Calculated properties

perovskite compound PbTiO3, stress-free, space group P4mm
functional: r²SCAN+rVV10
remark: not checked against measurements; functionals give different forms of the perovskite cell
mean bond distance around Pb: 2.623 Å
minimum bond length around Pb: 2.507 Å
effective number of nearest neighbors around Pb: 7.9
maximum Pb displacement from the ideal position: 0.51 Å
mean bond distance around Ti: 1.910 Å
minimum bond length around Ti: 1.763 Å